{"formula": "Al4PAs3", "sg": "Pmm2", "case": "+0.75% biaxial strain in the (001) plane", "xc": "DFT (r2SCAN)", "remark": "doubtful", "average electron effective mass [mₑ]": 0.30}